NiCuBe₂ (P4/mmm) by r²SCAN -> largest atomic moment 0.26 μB, magnetisation 0.00 T, size of the spin polarisation at Fermi level 0.0 %, lead of parallel spins over the best other order -3 meV per magnetic atom
alpha-sodium metathioantimonite by G0W0@r²SCAN (with r²SCAN's spin-orbit coupling added) -> calculated least direct gap by G0W0 with spin-orbit coupling 1.90 eV, calculated excess of the least direct gap over the band gap by G0W0 with spin-orbit coupling 0.00 eV
Rb₂HfCl₆ (rubidium hexachlorohafnate) (P-3m1) by r²SCAN+rVV10 -> formation energy -2.35 eV per atom
Li₂NiIn (F-43m) by r²SCAN -> volume 14.6 Å³ per atom